r2SCAN+rVV10 run on single Mo adatom on the Cu(100) surface whose outermost layer is one-quarter Ir (remark: this method missed its lab check on metal adatoms; the adatom is metastable, as it's lower once it enters or rearranges the surface; functionals disagree on its spin; the added element's arrangement is assumed) finished: adsorption energy from the free atom (negative if bound) = -3.719 eV